Calculated properties

Crystal; Space group; System; Functional; Result; lab value
BiAlO3; Pmc21; -; a fit to the RPA's screening (on r²SCAN's bands); screening wavenumber 1.40 Å⁻¹; -
Hf2 K1 N6 Sc3; P-3m1; -; r²SCAN; total magnetic moment per atom 0.0 μB per atom; -
Bi1 Cl1 Hg1 O2; C2/c; (130) surface plane; r²SCAN+D4; surface energy per unit area 0.4 J m-2; -
Al1 Li1 Pt2; I4/mmm; -; r²SCAN+rVV10; "mass density 13.33 g/cm3; energy above the convex hull of competing phases -59 meV/atom; atomisation energy per atom 5.39 eV per atom; density of states at the Fermi level 0.17 per eV per atom"; -
K1 Si1 Sr1 Te3; Cmcm; -; derived from HSE06, and from the study of doping limits (r²SCAN, against HSE06's band edges); energy difference between the n-type and p-type doping limits 0.68 eV; -
In2 O3; Pna21; -; r²SCAN+rVV10; "rigidity modulus 33 GPa; elastic modulus (E) 92 GPa"; In2 O3 (phase not stated): Young's modulus = 160.03 GPa (film, 298 K, crystallised by plasma bombardment at -800 V bias, on glass, 30 nm indentation depth, nanoindentation)
Bi5 O1 Pb15 Tl7; R3m; (10-11) surface plane; r²SCAN+rVV10; surface energy per unit area 0.4 J m-2; -
O6 Sn2 Ti1; P-421m; -; HSE06; "calculated Eg^dir 3.26 eV; calculated band gap including spin-orbit coupling 3.27 eV; mass density 6.14 g/cm3; energy above the convex hull of competing phases 27 meV/atom"; -
Cu1 La1 Sb2; P4/nmm; elements: metals; PBEsol; minimum anti-site pair energy 3.44 eV; -
ScMg3; I-43m; -; r²SCAN; atomic volume 23 Å3/atom; -
Hf1 Li2 O3; C2/c; -; HSE06; "calculated Eg^dir 6.10 eV; calculated band gap including spin-orbit coupling 5.99 eV"; -
Mn7Ge3O20; Cm; -; HSE06; calculated Eg^dir 3.40 eV; -